First-principles data

| crystal | system | functional | remark | dissolution energy of bixbyite Y$_{2}$O$_{3}$ with displaced host cations forming monoclinic HfO$_{2}$ [eV per Y] | absolute difference in vacuum-level step between the doped and undoped films [eV] |
|---|---|---|---|---|---|
| a free-standing (111) film of 6 cation layers cut from monoclinic (P21/c) HfO2 | bare, doped with 2 Y for Hf and 1 O vacancy per 49 Å² cell, dopants in the middle layers | PBEsol on r2SCAN+rVV10 geometries | not checked against measurements | 0.700 | 0.22 |